DFT results

zirconium niobium oxide Zr₂NbO₆ [#71] by DFT-PBEsol => density of states within about 0.2 eV of the Fermi energy 0.619 states/eV per atom
Ni₃PdGe₂Si₂ [#6], (100) plane strained biaxially by +1.6% by PBE+rVV10L => density of states within about 0.2 eV of the Fermi energy 0.317 states/eV per atom, mean biaxial stress (tension positive) 3.469 GPa
tin antimonide SnSb₇ [#160] by SCAN => density of states within about 0.2 eV of the Fermi energy 0.361 states/eV per atom
RuNi3Ge3Si [Pm] by DFT-PBE => density of states within about 0.2 eV of the Fermi energy 0.293 states/eV per atom